Calculated properties

## bare (110)-oriented molybdenum surface, C atom (in C6H5S; bonded to H and 2 C, and to 2 Mo of the surface) of reacted PhSH (split into C6H5S (on Mo) and H (on Mo)), coverage 0.89 × 10¹⁴ cm⁻²
r2SCAN ΔSCF on r2SCAN+rVV10 geometries results
remark: its lab check passed, but had no case like this; other products may be lower
C 1s core-level binding energy (CLBE, Fermi-level reference, aligned to one measured peak): 284.52 eV

## bare RuAl(110), C atom (in C2H7NSi; bonded to 3 H and N; one of 2 alike) of reacted SiH3(NMe2) (split into C2H7NSi (on Al and Ru) and 2 × H (on Ru)), coverage 1.00 per nm²
r2SCAN ΔSCF on r2SCAN+rVV10 geometries results
remark: its lab check passed, but had no case like this; other products may be lower
C 1s core-level binding energy (CLBE, Fermi-level reference, aligned to one measured peak): 285.31 eV

## α-cristobalite SiO<sub>2</sub>(101) slab terminated by 2.4 Me3SiO and 2.4 OH groups per nm² of surface, C atom (in a molecule with no bond to the surface; bonded to 3 H and C; 1.4 Å below the adsorbate-free surface's top heavy atom) of intact adsorbed acetylacetone (enol), coverage 0.61 × 10¹⁴ cm⁻²
PBEsol ΔSCF on r2SCAN+rVV10 geometries results
remark: its lab check passed, but had no case like this; one of several forms of this termination; at best metastable, as a reacted form is lower
C 1s binding energy (referenced to the vacuum level of the adsorbate-free surface, calibrated to one measured line): 289.66 eV

## distorted, bare (100) slab of cubic TaN, C atom (bonded to 2 O and C, and to N of the surface) of intact adsorbed acetic acid, coverage 0.65 × 10¹⁴ cm⁻²
RPBE ΔSCF on r2SCAN+rVV10 geometries results
remark: its lab check passed, but had no case like this; the thin slab distorts; the surface is metastable, as it has a lower form; the slab is probably too thin, so it may be 0.4 eV off; at best metastable, as a reacted form is lower
C 1s core-level binding energy (CLBE, Fermi-level reference, aligned to one measured peak): 288.74 eV